- tetragonal Li2SrGeS4 (I-42m), Cl replacing S, +0.8% equibiaxial strain parallel to (001), Cl doping level 25%: PBE net spin magnetisation per cell 0.982 μB, max. atomic spin moment ms 0.249 μB
- AlBN2 (Pmc21), (010) surface, 15.0 Å film: PBEsol EA 3.25 eV
- monoclinic WMoSTe3 (Cm), 2D sheet, 1 ML: PBE+D3(BJ) theoretical direct gap Eg,dir 1.156 eV
- Sc2AlN3, (10-10)-oriented film, ≈8-Å-thick layer, film plane {211} in the underlying cubic frame, outermost Sc exchanged for Y: HSE06 ionization energy 3.53 eV
- Hf2Zr2N3 (R3m), under -0.8% of biaxial strain in the (0001) plane (on the ordered crystal's own axes): r2SCAN (remark: doubtful) N(E) within ~0.4 eV of EF 0.416 states/eV per atom
- monoclinic In2Ga4PAs5 (Pm), Ge replacing In (next to 2 As and 2 P), 1/4 substitution: PBE (remark: doubtful) ΔE_sub 0.89 eV
- CoCu3 (Pm-3m): AM05 (remark: doubtful: it includes the strain energy of another functional's geometry) E_form 0.23 eV atom⁻¹
- hexagonal MoPI (P63mc), 2D sheet, 1 ML: rev-vdW-DF2 cleaving energy 0.93 J m⁻²
- trigonal VMoN2 (P-3m1), neutral N monovacancy, 36-atom supercell: PBE mean radial displacement of the defect's first coordination shell (positive outward) 0.049 Å, largest host-atom relaxation distance 0.089 Å
- monoclinic CuZnS4 (P21/c): PBEsol N(E) within ~0.4 eV of EF 0.340 states/eV per atom, G_VRH 44.80 GPa, aggregate Young's modulus Y (VRH) 115.6 GPa, highest Γ-point phonon frequency of the simulation cell 487.0 1/cm, Poisson's ratio (Voigt–Reuss–Hill average) 0.290, longitudinal wave speed cL in a polycrystal 5.873 km s⁻¹
- TiO2 (I4/m), Hf substituting for Ti, 1 in 12: PBEsol cell parameter a 8.720 Å, cell length c 3.784 Å, mean dopant-site bond length (CN = 4) 1.981 Å, per-atom volume change ΔV/V0 1.908 %
- Al5GaPN5 (Cm): PBEsol average distance between Ga and its 3 nearest neighbours 1.961 Å, average distance between Al and its 3 nearest neighbours 1.926 Å